First-principles data

Task: estimate the transition-state theory on rev-vdW-DF2//r²SCAN+rVV10 result for tris(dimethylamino)silane adsorbed on a-SiO2 (4.1 OH/nm²) (1.45 nm² cell, gas at 10 Pa) (remark: not checked against measurements; one patch of a glass that a learned potential made; the slab has a lower form).
Answer: log10 of the equilibrium fractional coverage by the intact molecule, ignoring reactions (250 °C) -5.1